{"compound": "hafnium zirconate", "space_group": "#7", "system": "complex of a vacant O site and Sc on the Hf site (VO–ScHf), O site, CN = 2 Hf + 2 Zr, ⟨d⟩ = 2.19 Å, M = 1 μB (q = 0) and 0 μB (q = -1), metastable geometry for q = 0", "method": "HSE06", "remark": "such barriers missed their lab check, and real ones can be far lower", "classical e⁻ capture barrier (CCD curve crossing, q_initial = 0) [eV]": 0.13, "ΔE_b for e⁻ capture (Marcus), initial charge state 0 [eV]": 0.10}
{"compound": "amorphous SiO2 with 4.1 OH/nm²", "system": "band of the C-C stretch of CH3 bonded to C (mixed with the N-C stretch of CH3 bonded to N; N-C stretch of CH2 bonded to C and N; the higher in wavenumber of 2 such; one mode per cell) at the reacting site after the step O-H* + (O)2Hf(NEtMe)2* → (O)3Hf(NEtMe)* + HNEtMe (earlier: Hf(NEtMe)4 binds at O-H and loses NEtMe as HNEtMe, then the grafted group loses NEtMe as HNEtMe to another O-H), 1.5 nm² supercell", "method": "GGA-PBEsol", "remark": "not checked against measurements; one small patch, and a learned potential made the glass; the product may have lower forms", "out-of-plane IR intensity per cell [km/mol]": 87}
{"compound": "hexagonal La2O3", "space_group": "P-3m1", "system": "N on O's site next to Zr on La's site, charge +1, spin 1/2, on the O site with 6 La at a mean 2.73 Å, about C1 symmetry", "method": "HSE06", "remark": "this charge is never the stable one", "sum of La atomic spin populations [electrons]": 0.05, "sum of N atomic spin populations [electrons]": 0.85, "sum of O atomic spin populations [electrons]": 0.11, "sum of Zr atomic spin populations [electrons]": -0.01}
{"compound": "SiO2 on the polar planes of GaN", "system": "Ga atom (bonded to 3 N at 1.87 to 1.89 Å; 3.2 Å from the defect's centre; 1.1 Å into the GaN from the interface at the Ga face (0001) of GaN) at an O vacancy with added H (charge +1; 0.9 Å into the amorphous SiO2 from the interface at the Ga face (0001) of GaN) in a stack", "method": "HSE06", "remark": "one small model of the interface", "ground-state Ga partial charge from intrinsic atomic orbitals [e]": 0.95}
{"compound": "amorphous indium-gallium oxide (3:1 In:Ga)", "system": "In atom (neighbours O at 2.07, 2.19, 2.21, 2.24 and 2.31 Å; H at 1.80 Å; nearest metal Ga at 3.07 Å; 1.8 Å from the defect) at interstitial H (charge -1; as H on metal; nearest metals In at 1.8 Å, In at 1.9 Å, In at 2.9 Å, In at 3.2 Å and In at 3.3 Å)", "method": "HSE06 on r2SCAN geometries", "remark": "such values missed their lab check, which had only other elements; a learned potential made the glass; usually not the lowest form at this charge", "C_Q (e²qQ/h) of ¹¹⁵In [MHz]": 177, "EFG asymmetry parameter η": 0.44}
{"compound": "Cu(hfac)(cod) adsorbed on Al/Cu-terminated θ-CuAl2(101)", "system": "cod: 1,5-cyclooctadiene, hfac: hexafluoroacetylacetonate", "method": "rev-vdW-DF2", "change in zero-point vibrational energy (ZPVE) upon adsorption [eV]": -0.05, "net Bader charge of the adsorbate [e]": -1.88, "Δφ on adsorption at 1.88 nm² per adsorbate [eV]": -0.44, "top harmonic vibrational frequency of the adsorbed species [cm^-1]": 3087}
{"compound": "O_N at an interfacial N dangling bond with Si2Ga back-bonds in Si3N4 on the polar faces of GaN", "system": "GaN(0001)/a-Si3N4, Ga face, interface 1, distance 1.4 Å into a-Si3N4", "method": "HSE06", "remark": "one site in one model; the defect moves or rebonds away from this site", "total spin magnetisation in charge state 0 [μB]": 0.00, "d(O–Si), shortest bond of the O atom, q = 0 [Å]": 1.630, "q_IAO(O), charge state 0 [e]": -0.87}
{"compound": "H3PO4-induced splitting of the Si–N bond in a water-solvated silicon nitride cluster (SiF3-NHSiH3)", "system": "plus 4 explicit H2O, etchant conc. 1 M, proceeding associatively on a path other than the lowest found", "method": "LC-ωPBE-D3(BJ)/SMD//B3LYP-D4", "remark": "this method missed its lab check; rough, as a constrained structure stands in for a saddle; ωB97M-V's Si-N barriers are far below those from measured etch rates", "Gibbs free energy barrier at 25 °C (largest rise from the reactants or any preceding minimum) [kJ mol⁻¹]": 65.6}
{"compound": "isolated Co adatom at the B-type step (triangular microfacet) on Mg(0001)", "method": "transition-state theory on PBEsol with r2SCAN+rVV10's prefactor", "remark": "the same calculation in r2SCAN+rVV10 missed its lab check on barriers; the adatom is metastable, as it's lower once it enters or rearranges the surface; only a scale, as the barrier is under 3 kT", "intralayer hop rate per path on the terrace, 25 °C [s⁻¹]": 1.2e+11, "intralayer hop rate per path on the terrace, 100 °C [s⁻¹]": 2.1e+11, "intralayer hop rate per path on the terrace, 250 °C [s⁻¹]": 4.2e+11, "intralayer hop rate per path on the terrace, 400 °C [s⁻¹]": 6.1e+11}
{"compound": "zinc-blende GaP", "space_group": "F-43m", "system": "Ir on Ga's site, net spin 1 μB at charge +1 and 0 μB at charge 0", "method": "HISS", "remark": "the spin is unsure; this method missed its lab check", "(+1/0) level relative to the valence band maximum [eV]": 0.75, "(+1/0) level's depth below the conduction band minimum [eV]": 1.80}
{"compound": "amorphous multicomponent oxide with In, Ga and Zn cations in a mole ratio of 3:1:1", "system": "O atom (bonded to 2 In and 2 Ga; to 2 In and 1 Ga without the defect; 3.44 Å from the defect) at an O vacancy with one H 3.9 Å away (charge -1; as H on metal; the missing O was bonded to 2 In and 1 Zn; the metals nearest to the vacant site are Ga at 1.1 Å, Zn at 1.8 Å, Zn at 2.0 Å, In at 3.3 Å and Zn at 3.4 Å)", "method": "r²SCAN", "remark": "such values missed their lab check; a learned potential made the glass; it may ionize in a larger cell; metals trap two of the electrons, and in HSE06 such forms are almost never as stable as charge +1", "nuclear quadrupole coupling constant C_Q of ¹⁷O [MHz]": 2.43, "EFG asymmetry parameter η": 0.86}
{"compound": "a 3-atom Ti cluster on monolayer MoSe2", "system": "unreacted with the surface", "method": "r2SCAN+rVV10", "remark": "this method missed its lab check; rests on an intact structure that is metastable against reacting with the surface", "total energy difference, heaped or upright configuration minus flat-lying configuration [eV]": 2.25}
{"compound": "the reaction Ni(CH2CHCH2)(Cp)* → Ni(Cp)* + CH2CHCH2* on Al-terminated NiAl(100)", "method": "harmonic transition-state theory on optB88-vdW//rev-vdW-DF2", "remark": "the same calculation in rev-vdW-DF2 missed its lab check on barriers; the saddle has no imaginary mode on a rigid slab; the barrier may be too low, as DFT didn't follow the whole path", "lg(k_fwd/s⁻¹) at 200 °C": 11.5, "lg(k_fwd/s⁻¹) at 300 °C": 11.7, "lg(k_fwd/s⁻¹) at 400 °C": 11.8, "log10 of the site-normalized backward rate constant in s⁻¹ at unit coverages, 300 °C": 0.7, "log10 γ at 300 °C, γ = reaction probability per gas-surface collision": 0.0}
{"compound": "amorphous Ga-Zn oxide (Ga:Zn = 5:1)", "system": "O atom (bonded to 2 Ga and 1 Zn; 3.32 Å from the defect) at an O vacancy holding two H (charge 0; as two H on metals; the missing O was bonded to 3 Ga; nearest metals Ga at 1.7 Å, Ga at 1.9 Å, Ga at 2.1 Å, Zn at 2.9 Å and Ga at 3.0 Å)", "method": "r²SCAN", "remark": "such values missed their lab check; a learned potential made the glass", "nuclear quadrupole coupling constant C_Q of ¹⁷O [MHz]": 4.90, "EFG asymmetry parameter η": 0.81}
{"compound": "2H-molybdenum(IV) sulfide", "space_group": "#194", "system": "complex of Ti on the Mo site and O on the S site (TiMo–OS), 2H polytype, at the measured lattice, charge -2, Cs symmetry, local vibrational mode: the 2nd highest of 3", "method": "r²SCAN", "remark": "may lie within the host's longitudinal optical band", "mode frequency (harmonic) [cm^-1]": 496}
{"compound": "reaction Si3H8* → SiH3SiH2* + SiH3* on Si-terminated MnP-type RhSi(011) (axes b < a < c) precovered with 4.4 CH2CHCH2 per nm²", "system": "1.58 nm² surface supercell", "method": "harmonic transition-state theory on RPBE//rev-vdW-DF2", "remark": "no saddle, and the path may rise further; the reactant is unbound in this method, so this means little", "lg(k_fwd/s⁻¹) at 200 °C": -14.9, "lg(k_fwd/s⁻¹) at 300 °C": -9.8, "lg(k_fwd/s⁻¹) at 400 °C": -6.3}